Computed values

gallium mononitride, pair made of B incorporated on the Ga sublattice and Zn incorporated on the Ga sublattice (BGa–ZnGa), charge 0, spin 1/2, about C1 symmetry, nucleus: Ga with 4 N at 1.92 to 1.94 Å, 1.94 Å from the atom with the most spin / DD-PBE0 on HSE06 geometries (remark: the isotropic part lacks core polarization) / gallium-69 contact hyperfine constant: -91.6 MHz / Ga-69 dipolar hyperfine constant A_dip (A∥ = A_iso + 2A_dip): 3.17 MHz